DFT results

bare GaN(10-10), C atom (bonded to O and Co, and to N of the surface) of intact adsorbed CoCp(CO)2, coverage 1.01 per nm²
functional: r²SCAN ΔSCF on r²SCAN+rVV10 geometries
remark: not checked against measurements
initial-state part of the C 1s shift (relative to C bonded to O and Co in gaseous CoCp(CO)2): 1.10 eV

elemental silicon, (Cᵢ + Nᵢ) complex, spin-polarized, total moment 1 μB at charge state 0 and 0 μB at charge state -1
functional: HSE06
remark: such values missed their lab check
relaxation energy (charge 0, from the geometry of charge -1): 0.09 eV
Huang Rhys factor (charge 0, from the geometry of charge -1): 2.5
effective phonon energy (charge 0, along the 0/-1 configuration coordinate): 36 meV
relaxation energy (charge -1, from the geometry of charge 0): 0.09 eV
Huang Rhys factor (charge -1, from the geometry of charge 0): 2.5
effective phonon energy (charge -1, along the 0/-1 configuration coordinate): 37 meV

C_O with added H near the a-HfO₂/a-In₃GaZn₂O₈ interface, z = 2.5 Å into amorphous In₃GaZn₂O₈, with z = 0 at interface 1
functional: HISS
remark: one site in one model; one charge is only metastable; the glass itself may hold the carrier; includes a wider rearrangement of the stack; the same calculation in HSE06 missed its lab check
transition level above valence band of amorphous In3GaZn2O8 (+1/0): 3.57 eV

bixbyite diindium trioxide, Hg_In defect, charge 0, spin 1/2, on the In site with 6 O at a mean 2.19 Å, about C2 symmetry, nucleus: O with 3 In at 2.17 to 2.22 Å and 1 Hg at 2.25 Å, 2.81 Å from the atom with the most spin, mean of 2 alike
functional: r²SCAN on HSE06 geometries
quadrupole coupling eQVzz/h of ¹⁷O: -2.24 MHz
net spin on the atom (in its Voronoi cell): 0.163 electrons

amorphous In-Zn oxide (In:Zn = 1:5), H atom (of a hydroxyl; nearest O at 1.025 and 1.49 Å; its O has Zn at 1.94 Å (which has 4 O), In at 2.02 Å (4 O)) at an O vacancy holding two H (charge +2; as one H on metal and a hydroxyl; the missing O was bonded to 2 In and 2 Zn; nearest metals Zn at 1.9 Å, Zn at 1.9 Å, In at 2.6 Å, In at 2.9 Å and Zn at 3.3 Å)
functional: HSE06 on r²SCAN geometries
remark: such values missed their lab check, which had only other elements; a learned potential made the glass
quadrupole coupling C_Q of ²H: 0.142 MHz
field-gradient asymmetry η: 0.21

glassy Ga₂O₃, Ga atom (bonded to 5 O; 2.38 Å from the defect) at interstitial H (charge -1; as a hydroxyl; nearest metals Ga at 2.3 Å, Ga at 2.3 Å, Ga at 2.4 Å, Ga at 2.5 Å and Ga at 2.9 Å)
functional: r2SCAN
remark: such values missed their lab check; a learned potential made the glass; metals trap two of the electrons; includes a lasting rearrangement of the glass
quadrupole coupling C_Q of ⁷¹Ga: -16.8 MHz
field-gradient asymmetry η: 0.39

amorphous silicon oxycarbide with 9% C and no H (modelled as Si42C10O64), reaction Si-O + HBr → Si-Br + H-O of one molecule with one Si-O bond, at one 1.63 Å bond picked as typical, with the attacked Si bonded to 4 O, and the leaving O to 2 Si at an angle of 134° to the bond
functional: PBE0-D3(BJ) on r²SCAN+rVV10 geometries
remark: not checked against measurements; the glass is a bond-switching model
energy of the molecule beside the bond before it reacts (relative to the free gas and the empty glass): -0.44 eV

cubic scandium sesquioxide, Inᵢ defect, at the lowest point of the migration energy curve
functional: PBEsol
remark: a rival form or path lies close; not checked against measurements
lowest principal value of the elastic dipole (positive if it expands the crystal) (charge +3, Fermi level at the valence band top): 16.1 eV
middle principal value of the elastic dipole (positive if it expands the crystal) (charge +3, Fermi level at the valence band top): 16.1 eV
highest principal value of the elastic dipole (positive if it expands the crystal) (charge +3, Fermi level at the valence band top): 18.8 eV

the aqueous cleavage of the Si-O bond of SiF-O at a corner of the prism Si6O9, on the edge between its two triangles, whose other corners bear H (a cluster model of SiO2) by F⁻, 3 further explicit waters, etchant at 1 mol/L, an alternative to the lowest path found, associative path
functional: LC-ωPBE-D3(BJ)/SMD//B3LYP-D4
remark: this method missed its lab check
Gibbs energy barrier at 25 °C (largest rise from the reactants or any minimum reached first): 60.6 kJ/mol

pristine Co(0001), surface Co atom (bonded to 9 Co, and to Ga of the adsorbate; level with the adsorbate-free surface's top heavy atom; one of 2 alike) beside intact adsorbed GaMe3, areal coverage of 1.19 per square nanometer
functional: r²SCAN ΔSCF on r²SCAN+rVV10 geometries
remark: its lab check passed, but had no case like this; its calibration, in a metal, may not carry over; at best metastable, as a reacted form is lower; about the mean of a spin-split line
core-level Co 2p3/2 binding energy (from the Fermi level, calibrated to one measured line): 778.32 eV

O-deficient site (V_O) with added F close to the a-Al₂O₃/a-SiO₂ interface, z = 5.2 Å into amorphous Al₂O₃, with z = 0 at interface 1
functional: HSE06
remark: one site in one model
net spin moment (charge state 0): 1 μB
length of the F atom's shortest bond, to Al (charge state 0): 1.862 Å
intrinsic atomic orbital (IAO) charge of the F atom (charge state 0): -0.49 e
largest Hirshfeld spin of one atom, on Al (charge state 0): 0.27 μB

a CuInP2S6-type monolayer of CuBiP2Se6, uniform polarization reversal at fixed lattice
functional: r²SCAN+rVV10
remark: not checked against measurements
switching barrier: 74.20 meV per 10-atom cell

non-crystalline In-Ga oxide of metal composition In:Ga = 2:1, O atom (bonded to 2 In and 1 Ga; 2.87 Å from the defect) (the higher in coupling of 2 such) at interstitial H (charge -1; as H on metal; nearest metals Ga at 1.6 Å, In at 2.1 Å, In at 2.6 Å, In at 3.2 Å and In at 3.5 Å)
functional: LAK on r²SCAN geometries
remark: such values missed their lab check; a learned potential made the glass; usually not the lowest form at this charge
quadrupole coupling C_Q of ¹⁷O: 4.93 MHz

cubic diamond (carbon), (Al_C + Al_C) complex, charge +1, spin 1/2, about Cs symmetry, nucleus: C with 4 C at 1.53 to 1.56 Å, 2.4 Å from the atom with the most spin
functional: r²SCAN on HSE06 geometries
net spin on the atom (in its Voronoi cell): 0.031 electrons

polar Pca2₁ phase of Hf₀.₅Zr₀.₅O₂ with 3.12 cat.% Sr and compensating vacancies on 1.56% of O sites, -2% biaxially strained (001) film, disorder represented by a single Zr₁₆Hf₁₅SrO₆₃ SQS, concerted polarization flip along the tetragonal pathway
functional: r2SCAN
remark: the same calculation in r2SCAN+rVV10 missed its lab check; real films switch at far lower fields
intrinsic coercive field from the path's steepest slope (forward): 11.1 MV/cm
intrinsic coercive field from the path's steepest slope (backward): 6.8 MV/cm

amorphous Nb2O5, reaction Nb-O + HF → Nb-F + H-O of one molecule with one Nb-O bond, at one 1.9 Å bond picked as typical, with the attacked Nb bonded to 6 O, and the leaving O to 3 Nb at angles of 106° and 131° to the bond
functional: transition-state theory on r²SCAN+rVV10
remark: not checked against measurements; a learned potential made the glass; other bonds change too; may be several orders of magnitude too high; the search is unsure in glasses with a metal; includes the molecule's move from another atom, where it may react more easily; the attacked bond doesn't fully break; no tunnelling or back reaction
log10 of the rate constant in s⁻¹ (once the molecule is beside the bond, 25 °C): 3.0